First-principles data

Compound & Space group & System & Theory & Remark & Result \\
\hline
Sc5Co & C2/m, #12 & - & DFT-PBEsol & - & density of states N(E) averaged over approximately EF ± 0.2 eV 1.303 states/eV per atom \\
Cr2ZrS4 & C2/m, #12 & (001) surface plane, d_slab = 16.2 Å & DFT (r2SCAN) & doubtful: it includes the strain energy of another functional's geometry & E_surf 0.40 J/m2 \\
InAlNSb & P3m1, #156 & neutral vacancy on the N sublattice (next to 1 Al), 32-atom cell, chemical potentials of the pure elements & SevenNet-0 (machine-learned potential) & - & defect formation energy 0.66 eV \\
GeSeTe & P3m1, #156 & free-standing 2D crystal, thickness of 2 layers & DFT (LDA) & - & cleavage energy Ecl 0.32 J/m2 \\
CsCuSe4 & P212121, #19 & neutral vacancy on the Cu sublattice, 48-atom cell, chemical potentials of the pure elements & DFT (r2SCAN) & doubtful: it includes the strain energy of another functional's geometry & defect formation energy 1.14 eV \\
BaMn3As3 & P63/m & (0001) surface, 4.1 Å film & DFT (r2SCAN) & doubtful & E_vac − E_VBM 4.70 eV \\
Ba2TiPbO6 & Fm-3m & N substituting for O, 1 in 18 & hybrid DFT (HSE06) & - & calculated maximum bandgap in the neighbourhood of the Fermi energy 0.844 eV; calculated electronic gap between occupied and empty levels 0.000 eV; total spin magnetic moment of the cell 1 μ_B; largest atomic spin magnetic moment 0.687 μ_B \\
terbium hexaboride & Pm-3m, #221 & - & DFT (r2SCAN) & - & density of states N(E) averaged over approximately EF ± 0.2 eV 1.634 states/eV per atom; spin polarisation in the vicinity of the Fermi level -94.89 %; largest atomic spin magnetic moment 5.647 μ_B \\